Calculations on FeSc2 (I4/mmm, #139) with r2SCAN + SOC yield an anisotropy constant K of 0.0053 MJ/m³ and a magnetic anisotropy energy (MAE) of 0.0018 meV per magnetic atom. Calculations on Co2La (P6/mmm, #191) with r2SCAN + SOC yield an anisotropy constant K of -0.70 MJ/m³ and a magnetic anisotropy energy (MAE) of -0.13 meV per magnetic atom. With r2SCAN + SOC, we obtain for Fe2Ni2W (C2/m, #12) an anisotropy constant K of 2.25 MJ/m³. Calculations on Fe4Hf5Sc (P4/mmm, #123) with r2SCAN + SOC yield an anisotropy constant K of 1.40 MJ/m³, a magnetic anisotropy energy (MAE) of 0.50 meV per magnetic atom, a μ₀H_a of 16 T, a magnetic hardness parameter √(K/(μ₀M_s²)) of 5.88 and a theoretical (BH)_max of 10 kJ/m³. With r2SCAN + SOC, we obtain for Co3Mn (P4/mmm, #123) an anisotropy constant K of 0.056 MJ/m³, a magnetic anisotropy energy (MAE) of 0.0040 meV per magnetic atom, a μ₀H_a of 0.062 T and a theoretical (BH)_max of 109 kJ/m³. Calculations on Rh2VIn (P4/mmm) with r2SCAN + SOC yield an anisotropy constant K of 0.099 MJ/m³ and a magnetic anisotropy energy (MAE) of 0.037 meV per magnetic atom. Calculations on Cr2Se4Tl (P2/m, #10) with r2SCAN + SOC yield an anisotropy constant K of 0.25 MJ/m³, a magnetic anisotropy energy (MAE) of 0.14 meV per magnetic atom, a μ₀H_a of 1.8 T, a magnetic hardness parameter √(K/(μ₀M_s²)) of 1.61 and a theoretical (BH)_max of 24 kJ/m³. With r2SCAN + SOC, we obtain for CoHf5Zn4 (P4/mmm, #123) an anisotropy constant K of 0.66 MJ/m³ and a magnetic anisotropy energy (MAE) of 0.71 meV per magnetic atom. With r2SCAN + SOC, we obtain for Co2CsS2 (I4/mmm, #139) an anisotropy constant K of -1.01 MJ/m³ and a magnetic anisotropy energy (MAE) of -0.33 meV per magnetic atom. With r2SCAN + SOC, we obtain for C6H18Mn2O16 (P-1, #2) an anisotropy constant K of 0.0023 MJ/m³ and a magnetic anisotropy energy (MAE) of 0.0025 meV per magnetic atom. With r2SCAN + SOC, we obtain for Co7Ni3 (Amm2, #38) an anisotropy constant K of 0.084 MJ/m³, a magnetic anisotropy energy (MAE) of 0.0056 meV per magnetic atom, a μ₀H_a of 0.13 T, a magnetic hardness parameter √(K/(μ₀M_s²)) of 0.20 and a theoretical (BH)_max of 155 kJ/m³. Calculations on kagome Fe3Sn2 (R-3m, #166) with r2SCAN + SOC yield an anisotropy constant K of -0.83 MJ/m³ and a magnetic anisotropy energy (MAE) of -0.14 meV per magnetic atom. Calculations on Fe3SiTi2 (P6_3/mmc, #194) with r2SCAN + SOC yield an anisotropy constant K of -0.19 MJ/m³ and a magnetic anisotropy energy (MAE) of -0.030 meV per magnetic atom. Calculations on Pt9RhSc2 (P4/mmm, #123) with r2SCAN + SOC yield an anisotropy constant K of -4.00 MJ/m³ and a magnetic anisotropy energy (MAE) of -4.6 meV per magnetic atom. Calculations on Mn3Pd3Au2 (Pmmm) with r2SCAN + SOC yield an anisotropy constant K of 0.46 MJ/m³, a magnetic anisotropy energy (MAE) of 0.12 meV per magnetic atom and a μ₀H_a of 2.5 T. Calculations on AgPd3 (Imm2, #44) with r2SCAN + SOC yield an anisotropy constant K of 0.26 MJ/m³ and a magnetic anisotropy energy (MAE) of 0.033 meV per magnetic atom. Calculations on AsMn5Rh6 (Immm, #71) with r2SCAN + SOC yield an anisotropy constant K of 0.10 MJ/m³ and a magnetic anisotropy energy (MAE) of 0.022 meV per magnetic atom. With r2SCAN + SOC, we obtain for Cu4MnSn (F-43m, #216) an anisotropy constant K of -0.21 MJ/m³ and a magnetic anisotropy energy (MAE) of -0.11 meV per magnetic atom. Calculations on BiCrGa2O6 (C2/c, #15) with r2SCAN + SOC yield an anisotropy constant K of 0.082 MJ/m³ and a magnetic anisotropy energy (MAE) of 0.063 meV per magnetic atom. With r2SCAN + SOC, we obtain for CoGeIr (Pnma, #62) an anisotropy constant K of 2.50 MJ/m³, a magnetic anisotropy energy (MAE) of 0.61 meV per magnetic atom, a μ₀H_a of 14 T, a magnetic hardness parameter √(K/(μ₀M_s²)) of 3.99 and a theoretical (BH)_max of 39 kJ/m³. Calculations on Hf5Co4Cu (P4/mmm) with r2SCAN + SOC yield an anisotropy constant K of 0.11 MJ/m³ and a magnetic anisotropy energy (MAE) of 0.027 meV per magnetic atom. With r2SCAN + SOC, we obtain for Co5ScTi4 (P4/mmm, #123) an anisotropy constant K of -0.070 MJ/m³ and a magnetic anisotropy energy (MAE) of -0.012 meV per magnetic atom. With r2SCAN + SOC, we obtain for B2CrHf2 (P4/mbm, #127) an anisotropy constant K of 0.11 MJ/m³ and a magnetic anisotropy energy (MAE) of 0.045 meV per magnetic atom. Calculations on C2CaCrFe (I-4m2, #119) with r2SCAN + SOC yield an anisotropy constant K of 0.49 MJ/m³ and a magnetic anisotropy energy (MAE) of 0.096 meV per magnetic atom.